First-principles data

| compound | space group | method | result |
|---|---|---|---|
| Ba$_2$O$_6$PoPu | C2/m | r2SCAN | computed direct gap E$_g$^dir 1.19 eV; computed electronic band gap E$_g$ with SOC included 0.68 eV |
| BaAgBi3 | Pmn21 | r2SCAN+rVV10 | ratio of absorption cross-section to particle volume for a small sphere suspended in water at wavelengths of 400 to 700 nm 17 μm²/μm³; ratio of absorption cross-section to particle volume for a small sphere suspended in water at wavelengths of 700 to 1350 nm 5.2 μm²/μm³ |